{"compound": "gaseous Ni(NH2)2", "system": "name: diamidonickel", "method": "binary-encounter-Bethe (BEB) theory on G0W0 levels//ωB97X-D3(BJ)", "remark": "not checked against measurements", "⟨σ_ion v⟩ for Maxwellian electrons at kT_e = 2 eV [m³/s]": 3.9e-16, "⟨σ_ion v⟩ for Maxwellian electrons at kT_e = 3 eV [m³/s]": 2.7e-15, "⟨σ_ion v⟩ for Maxwellian electrons at kT_e = 5 eV [m³/s]": 1.5e-14, "⟨σ_ion v⟩ for Maxwellian electrons at kT_e = 10 eV [m³/s]": 6.9e-14}
{"compound": "hydroxylated α-cristobalite SiO2(101) (4.9 OH/nm², single silanols)", "system": "etch step (*CH2)SiF(CH3)2 + HCl(g) → *CH3 + SiClF(CH3)2(g) (HCl breaking the last Si-C back bond), lateral cell size: 1.63 nm²", "method": "r²SCAN+rVV10", "remark": "this method missed its lab check on barriers", "activation energy from the adsorbed state [eV]": 1.72, "transition-state energy relative to the separated reactants [eV]": 1.32, "activation energy of the reverse reaction starting from the adsorbed products [eV]": 2.41}
{"compound": "AsH3 adsorbed on fluorinated monoclinic HfO2(001), with 7.6 bridging F per nm²", "system": "coverage 0.95 per nm², intact", "method": "r²SCAN+rVV10", "remark": "not checked against measurements; one of several forms of this termination; the surface is metastable, as it has a lower form", "adsorption energy E_ads (negative = exothermic) [eV]": -0.74}
{"compound": "fluorinated (110)-oriented rutile SnO2 with a surface fluorine concentration of 9.3 atoms nm⁻²", "system": "reaction Sn* + 4 F* + 2 CH3OH(g) → Sn vacancy + SnF2(OCH3)2(g) + 2 HF(g) at a top Sn atom (originally bonded to 5 O and 1 F), in-plane supercell area: 1.29 nm2", "method": "ωB97M-V//r²SCAN+rVV10", "remark": "r2SCAN+rVV10 missed its lab check on which materials etch; sensitive to the slab's thickness", "net reaction energy per atom removed [eV]": 6.45}